At the r2SCAN+rVV10 level, the reaction Mo(CO)6 → Mo(CO)5* + CO* at a full inhibitor layer of C6H6 (bound by C6H6 → C6H5* + ½ H2; 2.6 per nm²) on pristine Mo(110) (cell footprint 1.54 nm²) (remark: the inhibitors move aside, over an unknown barrier) shows a d_short(Mo-C) of the reacting pairs at the TS of 2.17 Å, a longer reacting Mo-C distance at the transition state of 2.98 Å and a transition-state Mo–Mo distance between the reacting atoms of 3.02 Å.